Simulation summary

γ-TiCu (space group P4/nmm), at 1.5 GPa / PBE (remark: without LO-TO splitting) / highest phonon wavenumber at q = 0 (without LO–TO splitting) 303 cm-1